Calculated properties

180° domain wall of (100) orientation in HfO2 in its polar orthorhombic Pca2_1 structure, with the tetragonal pattern reversed and the polar layers in register, at -1% biaxial strain across the polar axis | LDA on r2SCAN+rVV10 geometries (remark: not checked against measurements) | domain wall energy 220.8 mJ/m² | barrier for the whole domain wall to move one step, with oxygen crossing the cation plane 49.0 mJ/m²